When MgZnO₂, Pmc2₁ phase, with 12.5% of Mg replaced by Ge (2.6 × 10^21 cm^-3) (atomically ordered alloy, neutral dopants on a regular lattice, r2SCAN cell of the dopant-free crystal, SOC off) is calculated with LAK on r²SCAN geometries (remark: not checked against measurements; the host is distorted throughout the cell), the theoretical eigenvalue gap between occupied and empty bands of the doped system on the k-mesh used is 2.153 eV.
When selenium-doped SiGe (F-43m) with a dopant concentration of 3.7×10²⁰ atoms/cm³ (1.56% of the germanium replaced) (atomically ordered alloy, neutral dopants on a regular lattice, r2SCAN cell of the dopant-free crystal, SOC off) is calculated with HSE06 on r²SCAN geometries (remark: not checked against measurements; its carriers are neither clearly free nor bound), the theoretical eigenvalue gap between occupied and empty bands of the doped system on the k-mesh used is 0.165 eV.
When R3m InGaZnO₄ with 11.1% of the Ga atoms replaced by B (1.4×10²¹ cm⁻³) (layered Ga/Zn ordering, periodically repeated neutral impurities of Cs symmetry, r2SCAN lattice of the pure host crystal, spin-orbit coupling not included) is calculated with r2SCAN (remark: not checked against measurements; another form is close in energy, and other methods may prefer it), the theoretical eigenvalue gap between occupied and empty bands of the doped system on the k-mesh used is 1.421 eV.